* F/Si(100) at a coverage of 13.5 atoms/nm² (starting from the clean p(2×2) buckled-dimer surface), one impact of a neutral 5 eV F atom, normal incidence (θ = 0°), target point 0.1 Å from the highest Si atom, passing 1.30 Å from F 0.8 Å above the top and 1.50 Å from F 0.6 Å above the top, slab held at 0 K, at F_max on the projectile: r2SCAN+rVV10 on r2SCAN geometries (remark: not checked against measurements; one trajectory, not a mean) potential energy with respect to the substrate at rest and the projectile at infinite separation 0.42 eV